Crystal	Symmetry	Theory	Electronic density of states near the Fermi level (within about 0.2 eV) [states/eV per atom]
Ru4CuNi	P3m1	HSE06	0.608